Simulation summary

Within r2SCAN, GaNiMg in I4mm is found to have an electronic density of states near the Fermi level (within about 0.2 eV) of 0.360 states/eV per atom, an avg. Fermi velocity vF of 6.137 10⁵ m/s, a Hill-averaged shear modulus GH of 48.63 GPa, an E_VRH of 123.6 GPa, a stiffness matrix element C11 of 134.5 GPa and a stiffness matrix element C12 of 92.11 GPa. Within PBEsol, Ta6HfP4 in P-6m2 is found to have an electronic density of states near the Fermi level (within about 0.4 eV) of 0.655 states/eV per atom.